Calculated properties

1. KSbBrF3 (P-1): r2SCAN shifted to the HSE06 gap onset of direct absorption at 1 per μm 4.87 eV, theoretical onset above band gap 0.17 eV, onset of direct absorption at 10 per μm 4.99 eV, direct absorption at 589 nm 0.00 per μm, efficiency of an ideal solar cell 0.5 μm thick by direct absorption 0.0 %
2. Li3Se8UY3 (R-3m, rhombohedral): r2SCAN+rVV10 energy above hull 22 meV/atom, cohesive energy 4.89 eV/atom, density 5.21 g/cm³, formation energy with spin-orbit coupling -1.853 eV/atom
3. Mn4CoRu (Cmmm): r²SCAN mean spins with what they induce (Co) 1.55 μB
4. Ra2PbSe3 (Immm): r2SCAN+rVV10 electron density of states mass 1.6 m_e, effective density of conduction states at 300 K 4.9e+19 per cm³, distance to the next conduction band 1.52 eV, hole mass 1.1 m_e, hole density of states mass 4.8 m_e, effective density of valence states at 300 K 2.7e+20 per cm³
5. Hf5CoAs3 (Pnma): r²SCAN theoretical band gap 0.00 eV
6. Pd4Pt3Zn2 (C2/m, monoclinic): r²SCAN interband ε2 (0.5 eV) 112, interband ε2 (0.75 eV) 76, interband ε2 (1 eV) 64, interband ε2 (1.25 eV) 45, interband ε2 (1.5 eV) 33, interband ε2 (2 eV) 21
7. Sr2RhN (P4/mmm): r2SCAN+rVV10 shear modulus 27.6 GPa, Young's modulus 72.2 GPa, Poisson ratio 0.31, density 4.53 g/cm³, hydrostatic bulk modulus 56.2 GPa, universal anisotropy index 6.4
8. BaBiNa3Sb2Yb2 (Amm2, orthorhombic): r2SCAN+rVV10 sunlight absorbed by an opaque piece 66 %, daylight through a 10 nm film 37 %, width of hyperbolic range 0.00 eV, mean interband ε2 from 800 to 2500 nm 3.5